DFT results

compound; theory; zero-spin state above the triplet [eV]
NV⁻ colour centre with one cap and one back Ge atom in diamond strained by (+2, +1.2, +2)%; r²SCAN with broken-symmetry determinants; 0.076